r2SCAN+rVV10 run on otherwise H-terminated Ge(001)-(2×1), reaction PH2* + H* → PH* + H2(g) (elimination from an adsorbed fragment; the group's H leaves with the other site's H) at neighbouring atoms of two dimers in one row (Ge-PH2 and Ge-H), surface supercell of 2.56 nm² (remark: the path's product lies well above the lowest) finished: zero-point vibrational energy (ZPVE) correction to the reaction energy for forming the separated products = -0.18 eV
r2SCAN+rVV10 run on Si(110) with a monolayer of H (one on each outermost Si atom), etch step (*Si)(*SiH)2SiH + F(g) → (*Si)(*SiH)2Si• + HF(g) (F• taking H), in-plane cell area of 1.25 nm² finished: change in zero-point energy from isolated reactants to isolated products = 0.04 eV